| formula | symmetry | functional | HSE06 bulk modulus [GPa] | modulus of rigidity from HSE06 [GPa] | Young's modulus calculated with HSE06 [GPa] |
|---|---|---|---|---|---|
| AlVN2 | P63/mmc, #194 | HSE06 hybrid DFT | 326 | 277 | 648 |
| Zn2Ti3Ta2O13 | P-1, #2 | HSE06 hybrid DFT | 171 | 72 | 189 |
| LiGeB6 | Cmce, #64 | HSE06 hybrid DFT | 165 | 141 | 329 |
| LuHf2ZrN5 | Cmcm, #63 | HSE06 hybrid DFT | 222 | 125 | 316 |
| Sr8Hf3Ge5O24 | Pm-3m | HSE06 hybrid DFT | 187 | 118 | 292 |
| GaAlO3 | R3c | HSE06 hybrid DFT | 245 | 132 | 335 |
| ZnAlSiN3 | I-42d | HSE06 hybrid DFT | 217 | 129 | 323 |
| HfZr2N4 | I-42d, #122 | HSE06 hybrid DFT | 215 | 126 | 317 |
| beta-CaB4O7 | - | HSE06 hybrid DFT | 140 | 123 | 285 |
| Be3Hg2Si5As10 | I-4, #82 | HSE06 hybrid DFT | 78 | 51 | 126 |
| Ta2Co2GaAs | I-42d | HSE06 hybrid DFT | 208 | 114 | 290 |
| BeAl2SnN4 | Pmc21, #26 | HSE06 hybrid DFT | 191 | 116 | 289 |
| Sc3AlO6 | R-3, #148 | HSE06 hybrid DFT | 195 | 98 | 251 |
| Ta2Co2GaSb | I-42d, #122 | HSE06 hybrid DFT | 195 | 108 | 273 |
| Al3BC | P63cm, #185 | HSE06 hybrid DFT | 154 | 139 | 320 |
| AlRuO3 | R32 | HSE06 hybrid DFT | 268 | 147 | 372 |